DFT results

## Si-I, pair made of substitutional Zn and substitutional Zn, charge 0, spin 1, about D3d symmetry, nucleus: Si with 4 Si at 2.36 Å, 3.83 Å from the atom with the most spin, mean of 6 alike
PBEsol on HSE06 geometries results
remark: the ground state is unsure; probably depends on the cell's size; the isotropic part lacks core polarization
isotropic ²⁹Si hyperfine coupling a: -1.92 MHz
axial ²⁹Si hyperfine coupling b (A∥ = a + 2b): -0.99 MHz